First-principles data

Q: What does r2SCAN give for a Zn atom (bonded to 4 O; to 5 O without the defect; 3.48 Å from the defect) at an O vacancy (charge 0; the missing O was bonded to 2 In and 2 Zn; nearest metals Zn at 1.7 Å, In at 1.8 Å, In at 2.1 Å, Zn at 2.9 Å and Zn at 3.5 Å) in amorphous In-Zn oxide (In:Zn = 1:2) (remark: not checked against measurements; a learned potential made the glass; it may ionize in a larger cell; with the core hole its sign may differ)?
A: The initial-state chemical shift of the Zn 1s binding energy from its mean in the defect-free film is 0.00 eV and the initial-state chemical shift of the Zn 1s XPS binding energy from the same atom's defect-free value is 0.01 eV.

Q: What does ωB97X-D3(BJ) give for the gas-phase conversion of MoI$_4$ to Mo(SiH$_3$)I$_3$ via silylation by SiH$_4$ with release of HI?
A: The bond length r(Mo–I) (reactant 1, reacting bond) is 2.53 Å, the Mayer bond order of the reacting Mo-I bond in the first reactant is 1.28, the Hirshfeld partial charge on the Mo atom of the first reactant is 0.34 e, the R_H–Si (reacting bond in reactant 2) is 1.48 Å and the Mayer's bond order for the reacting hydrogen-silicon bond in the second-listed reactant is 0.96.

Task: estimate the LDA result for Pca2₁ ZrO$_2$ with 6.25% In on cation sites, compensated by vacancies on 1.56% of O sites ((001) film at 0% biaxial strain, one quasi-random Zr30In2O63 cell) (remark: not checked against measurements).
Answer: unit-cell edge length a 5.212 Å, b 5.025 Å and cell length c 5.049 Å

Q: What does r2SCAN+rVV10//rev-vdW-DF2 give for the reaction Co(tmeda)Cl2* → CoCl2* + tmeda* on Al/Co-terminated CoAl(110) (tmeda: tetramethylethylenediamine) (remark: this method puts whole depositions too far uphill; the energy of spin polarization is rev-vdW-DF2's; may be off by tenths of an eV, from the treatment of spin; the slab's lower magnetic state isn't used)?
A: The reaction energy E$_{rxn}$, non-interacting separate adsorbates is -0.12 eV.

Q: What does scalar-relativistic r2SCAN give for a two-atom system of uncharged Sc and Pt in free space (lowest electronic state found, classical scattering by the repulsive part of the potential, Sc striking Pt at rest, by laboratory energy) (remark: not checked against measurements)?
A: The nuclear stopping cross section per target atom at a projectile energy of 123 eV is 154 eV Å², the nuclear stopping cross section per target atom at a projectile energy of 369 eV is 302 eV Å², the nuclear stopping cross section per target atom at a projectile energy of 1230 eV is 574 eV Å² and the nuclear stopping cross section per target atom at a projectile energy of 3691 eV is 920 eV Å².

Task: estimate the r2SCAN+rVV10 result for a shorted capacitor of tetragonal (P4mm) BaTiO3 (001) between Ru-ended RuAl(001) electrodes (17 cation planes thick, ending in BaO, CsCl-type RuAl strained to fit the film, abrupt single-domain model, at the interface that the polarization points toward) (remark: not checked against measurements; the electrode is strained by up to 5.9%).
Answer: number of contacts per unit area between film O and electrode Ru atoms 6.4 per nm², minimum distance between O in the film and Ru in the electrode 2.36 Å, ⟨d⟩ of O(film)–Ru(electrode) contacts 2.36 Å, number of contacts per unit area between film Ba and electrode Ru atoms 31.8 per nm², minimum distance between Ba in the film and Ru in the electrode 2.67 Å and ⟨d⟩ of Ba(film)–Ru(electrode) contacts 3.48 Å

Q: What does scalar-relativistic r2SCAN give for a two-atom system of uncharged P and Ge in free space (lowest electronic state found, positive if the Ge end is positive)?
A: The dipole moment μ at an interatomic distance of 0.5 Å is -1.39 D, the dipole moment μ at an interatomic distance of 0.6 Å is -2.80 D, the dipole moment μ at an interatomic distance of 0.7 Å is 0.54 D, the dipole moment μ at an interatomic distance of 0.8 Å is 0.28 D, the dipole moment μ at an interatomic distance of 0.9 Å is 0.09 D and the dipole moment μ at an interatomic distance of 1 Å is 0.00 D.

Q: What does HISS give for interstitial H in amorphous In-Ga-Zn-O with an In:Ga:Zn atomic ratio of 1:4:1 (174-atom sample no. 8, Fermi level at the conduction band minimum, against ½H2) (remark: a learned potential made the glass; not checked against measurements)?
A: The formation energy of the energetically most favourable site, charge +1 is -0.44 eV and the ΔE$_f$(q = -1) at the lowest-energy site, with q = -1 limited to the hydride is 0.17 eV.

Q: What does ωB97M-V/C-PCM//B3LYP-D4 give for the aqueous cleavage of the Ge-Si bond of Ge(SiH3)(OH)2-SiH3 (a cluster model of SiGe) by two HF (3 further explicit waters, etchant at 1 mol/L, its parts already together, direct path with no adduct) (remark: this method missed its lab check)?
A: The G(reactant complex) − G(separated reactants) at 25 °C is 18.9 kJ mol⁻¹, the ΔG(TS1) vs. separated reactants (Ge-F forms, Ge-Si breaks, 25 °C) is 162.3 kJ mol⁻¹, the Gibbs free energy of the intermediate (bond cleaved, new group on the central atom) relative to the separated reactants at 25 °C is 158.6 kJ mol⁻¹ and the ΔG(separated reactants → product complex) at 25 °C is -16.4 kJ mol⁻¹.

Task: estimate the r2SCAN result for an O atom (bonded to 1 In and 2 Ga; 2.32 Å from the defect) at an O vacancy holding one H (charge +1; as H on metal; the missing O was bonded to 1 In, 1 Ga and 2 Zn; nearest metals Ga at 1.9 Å, Zn at 2.0 Å, In at 2.1 Å, Zn at 2.6 Å and Ga at 3.5 Å) in a-InGaZnO$_4$ obtained at a quenching rate of 270 K ps⁻¹ (remark: such values missed their lab check; a learned potential made the glass).
Answer: C_Q (e²qQ/h) of ¹⁷O 5.59 MHz and electric field gradient asymmetry parameter 0.64

Task: estimate the r2SCAN+rVV10 result for a 5-layer WS$_2$ slab with the stacking sequence AbA-BaB-AcA-CbC-BcB (sites lettered from the bottom, anions in capitals) (remark: not checked against measurements).
Answer: VBM at Γ relative to the vacuum level above -5.366 eV, projected weight of the highest-energy valence band state on layer 1 from the bottom 2 %, projected weight of the highest-energy valence band state on layer 2 from the bottom 12 %, projected weight of the highest-energy valence band state on layer 3 from the bottom 35 %, projected weight of the highest-energy valence band state on layer 4 from the bottom 40 % and projected weight of the highest-energy valence band state on layer 5 from the bottom 11 %

Q: What does HSE06 give for a Si dangling bond (backed by three Si, a model of the Pb1 centre) near the interface of (001) silicon with a Si$_4$O$_5$N$_2$ overlayer (1.0 Å into the Si from interface 2, total charge -1, reaction: Si-H → bare Si + H in a nearby bond) (remark: one path at one site in one model; the products have a lower arrangement; a carrier stays in the bands, so the reacting atoms have another charge; this method missed its lab check)?
A: The reverse reaction barrier is 0.36 eV and the total-energy change from initial to final state is 2.12 eV.

Q: What does vdW-DF2 give for Zr(NMe2)4 adsorbed on TiN(111), with a full layer of NH in the places of the next N (coverage 0.68 per nm², intact) (remark: not checked against measurements; an idealized termination)?
A: The E$_{slab}$+ads − E$_{slab}$ − E$_{ads}$,free is -0.77 eV.

Task: estimate the LAK on r2SCAN geometries result for 3C-SiC (F-43m) with P on 0.926% of the Si sites (4.5×10²⁰ cm⁻³) (periodic array of neutral dopants, at the undoped r2SCAN lattice, no spin-orbit coupling) (remark: not checked against measurements).
Answer: VBM shift upon doping, with host-core alignment -0.013 eV, retained spectral weight at the valence band maximum (VBM) 99 %, P character of the VBM 0.2 %, conduction-band shift ΔE$_c$ relative to the undoped crystal, aligned at the host cores -0.036 eV, Bloch spectral weight of the CB edge 99 % and P contribution to the conduction band minimum 1.7 %

Task: estimate the DD-RSH-CAM result for a S$_{O}$ center in YAG (YAG) (remark: a further charge may be stable).
Answer: highest stable defect charge state 6 e and lowest stable charge state 0.00 e

Task: estimate the PBEsol on rescaled r2SCAN geometries result for a freestanding 1.95 nm (001) film of MoSi$_2$ (molybdenum disilicide) (I4/mmm) (15 atomic layers, both faces Si-terminated and cut 1.29 Å above the next Mo layer, 300 K, current along [010]) (remark: not checked against measurements).
Answer: width-normalised ballistic conductance for a chemical potential shift of -0.2 eV 6.36 G₀/nm, width-normalised ballistic conductance for a chemical potential shift of -0.1 eV 4.86 G₀/nm, width-normalised ballistic conductance for a chemical potential shift of +0.1 eV 5.98 G₀/nm and width-normalised ballistic conductance for a chemical potential shift of +0.2 eV 7.70 G₀/nm

Task: estimate the ωB97M-V//ωB97X-D3(BJ) result for the electron-attachment-induced cleavage of vapor-phase CF$_2$Cl into neutral CF$_2$ and the atomic chlorine anion (remark: not checked against measurements).
Answer: thermodynamic threshold energy at 0 K -1.57 eV

Task: estimate the RPBE result for silver replacing nickel at the pure edge (1/2)⟨110⟩ dislocation in Ni (nickel) (Fm$\bar{3}$m) (Burgers vector 1/2⟨110⟩, line along ⟨112⟩, glide plane (111), one defect per 8.7 Å of line).
Answer: Ag nearest-neighbour distance in bulk 2.59 Å, Löwdin atomic charge on Ag (bulk) 0.32 e and m$_{Hirshfeld}$(Ag) in the bulk 0.02 μ_B

Task: estimate the HSE06 on r2SCAN geometries result for an O atom (neighbours Ga at 1.84 Å (which has 3 O), Ga at 1.86 Å (4 O), Zn at 2.03 Å (4 O); 2.85 Å from the defect) at an O vacancy (charge +1; the missing O was bonded to 2 Ga and 2 Zn; nearest metals Ga at 1.8 Å, Ga at 1.9 Å, Zn at 2.5 Å, Zn at 2.7 Å and Zn at 3.3 Å) in a-In–Ga–Zn–O with cation ratio In:Ga:Zn = 1:1:4 (remark: not checked against measurements; a learned potential made the glass; it may ionize in a larger cell; this form is never the stable one in HSE06).
Answer: ¹⁷O isotropic hfcc -56.3 MHz, ¹⁷O hyperfine principal value (smallest in magnitude) -48.1 MHz, ¹⁷O hyperfine principal value (intermediate in magnitude) -48.4 MHz and ¹⁷O hyperfine tensor eigenvalue of greatest magnitude -72.3 MHz

Q: What does PBEsol on r2SCAN+rVV10 geometries give for a short-circuited TiC(001)/KNbO$_3$(001)/TiC(001) heterostructure with KNbO$_3$ in the tetragonal P4mm phase (16 cation planes thick, ending in NbO2 below and KO above, rock-salt TiC strained to fit the film, abrupt single-domain model, polarized toward the top interface) (remark: not checked against measurements; the electrode is strained by up to 8.1%; sensitive to the k-mesh; carriers spilled into the film in r2SCAN+rVV10, so barriers and fields reflect a pinned band edge, not the interface)?
A: The out-of-plane electric field E$_{film}$ (negative if opposed to the polarization P) is -1.8 MV/cm.

Task: estimate the scalar-relativistic MP2 result for an isolated pair of neutral Mn and Se atoms (lowest electronic state found, spin-unrestricted) (remark: less sure, as one determinant describes the pair poorly; unlike r2SCAN's).
Answer: net number of unpaired electrons at 1.1 Å 1

Task: estimate the binary-encounter-Bethe (BEB) theory on Hartree-Fock orbitals with an ωB97M-V threshold result for gaseous (CH2SiH2)2 (name: 1,3-disilacyclobutane) (remark: not checked against measurements).
Answer: total electron-impact ionization cross section at 10 eV 0.0296 Å², total electron-impact ionization cross section at 12 eV 0.439 Å², total electron-impact ionization cross section at 15 eV 1.98 Å², total electron-impact ionization cross section at 20 eV 5.13 Å², total electron-impact ionization cross section at 30 eV 9.52 Å² and total electron-impact ionization cross section at 50 eV 12.6 Å²

Q: What does r2SCAN with HSE06 band edges give for a P$_{O}$ center in B-niobium pentoxide (on the 4e site with 2 Nb neighbours at a mean 1.93 Å) (remark: a lower state may be missing; such peaks were too low in GaN; this method missed its lab check on levels)?
A: The free-to-bound emission peak (radiative hole capture, initial q = -1) is 2.07 eV.

Task: estimate the PBEsol (partly with r2SCAN force constants) + T-matrix and Boltzmann transport result for a Ta$_{In}$ center in InP (indium phosphide) (neutral, 2 unpaired electrons, 1e20 defects/cm³) (remark: the same calculation in r2SCAN missed its lab check; leaves out scattering by the defect's spin or reorientation; from a small supercell, whose images affect the defect strongly).
Answer: mean defect scattering rate of 0.5 THz phonons 0.040 ns⁻¹, mean defect scattering rate of 1 THz phonons 0.96 ns⁻¹, mean defect scattering rate of 1.5 THz phonons 14 ns⁻¹, mean defect scattering rate of 2 THz phonons 27 ns⁻¹ and mean defect scattering rate of 3 THz phonons 3.5 ns⁻¹

Q: What does HSE06 on r2SCAN geometries give for Mn on Ga's site at the Ga core of the 90° Shockley partial in GaAs (F-43m) (Burgers vector 1/6⟨112⟩, line along ⟨110⟩, glide plane (111), core structure: glide set, with the double-period reconstruction, one defect per 16.0 Å of line) (remark: not checked against measurements)?
A: The most stable charge state at the dislocation core with the Fermi level at mid-gap is 1 e, the thermodynamically stable defect charge state in bulk, midgap Fermi level is -1 e and the charge transition level ε(0/-1) in the bulk, relative to the VBM is 0.09 eV.

Task: estimate the r2SCAN+rVV10 result for adsorbed CO on bare Al(111) (coverage 0.91 per nm², intact).
Answer: E$_{def}$(surface) 0.00 eV, ΔE$_{def}$ of the adsorbate 0.02 eV, adsorbate-surface interaction energy E$_{int}$ at the adsorbed geometry -0.56 eV, nonlocal dispersion contribution to the adsorption energy -0.10 eV, zero-point energy change upon adsorption (ΔZPE) 0.04 eV and highest harmonic wavenumber of the adsorbate 2018 cm^-1

Task: estimate the transition-state theory on ωB97M-V//r2SCAN+rVV10 result for the reaction N-H* + ZrCl4 → N-ZrCl3* + HCl on amorphous Si$_3$N$_4$ with 4.3 NH$_2$ and 4.3 NH per 100 Å² of surface (1.16 nm² cell, gas at 10 Pa) (remark: not checked against measurements; its edge-sharing tetrahedra may be unusually reactive; one patch of a glass that a learned potential made; the slab has a lower form; with estimated vibrations).
Answer: E$_a$ for desorption of the gaseous product (Arrhenius, 250 °C) 0.30 eV and log10[k$_{des}$(product) (s⁻¹)] at 250 °C 12.4

Task: estimate the r2SCAN + T-matrix and Boltzmann transport result for a Zn$_{i}$ center in cubic boron nitride (charge +2, no free-carrier scattering, 1e20 defects/cm³) (remark: this method missed its lab check on dopants that give free carriers; the defect's scattering is probably a little low).
Answer: average defect scattering rate of 3 THz phonons from the force-constant difference alone 0.28 ns⁻¹, average defect scattering rate of 4 THz phonons from the force-constant difference alone 0.91 ns⁻¹, average defect scattering rate of 6 THz phonons from the force-constant difference alone 4.9 ns⁻¹, average defect scattering rate of 8 THz phonons from the force-constant difference alone 18 ns⁻¹, average defect scattering rate of 12 THz phonons from the force-constant difference alone 150 ns⁻¹ and average defect scattering rate of 16 THz phonons from the force-constant difference alone 220 ns⁻¹

Q: What does r2SCAN+rVV10 give for triethylaluminium adsorbed on a full inhibitor layer of aniline (bound by aniline → C6H6N* + ½ H2; 1.9 per nm²) on clean Ru(0001) surface (1.57 nm² cell) (remark: not checked against measurements)?
A: The non-dissociative adsorption energy (negative if bound) is -1.88 eV.

Task: estimate the transition-state theory on rev-vdW-DF2//r2SCAN+rVV10 (no better than guessing on published processes) result for the initial uptake of RuO4 after the inhibitor butyl(dimethylamino)dimethylsilane (100 Pa; a full layer wherever it stays) on pristine Ru(0001) against a methylated amorphous SiO$_2$ model of SiOCH bearing 2.8 Si-CH$_3$ and 1.4 OH groups per nm² (precursor at 10 Pa) (remark: this method missed its lab check on sticking probabilities; first steps on ideal surfaces, not a film's selectivity; one patch of a glass that a learned potential made; the slab may have a lower form; this approach missed its lab check on selectivity; uptake on Ru(0001) may be too high; uptake on SiOCH may be too low).
Answer: base-10 logarithm of the uptake rate on Ru(0001) relative to SiOCH at 150 °C 9.9 and base-10 logarithm of the uptake rate on Ru(0001) relative to SiOCH at 250 °C 8.9

Task: estimate the r2SCAN+rVV10 result for the reaction Si2H6(g) → Si2H5* + H* (dissociative adsorption) at the two atoms of the upper terrace's last dimer (bare Si and bare Si) on otherwise H-saturated Si(001)(2×1) containing rebonded SB steps (4.73 nm² cell) (remark: not checked against measurements; a bare dimer is flat rather than buckled in some state).
Answer: adsorption energy of the reactant before it reacts (negative values mean binding) -0.36 eV and reaction energy ΔE, separated reactants → product -2.38 eV

Q: What does r2SCAN give for interstitial N$_2$ in amorphous In-Ga-O (In:Ga = 1:2) (Fermi level at the conduction band minimum, against N2 gas) (remark: a learned potential made the glass; not checked against measurements; without dispersion)?
A: The standard deviation σ of ΔE$_f$(q = 0) over sites adjoining voids is 0.37 eV.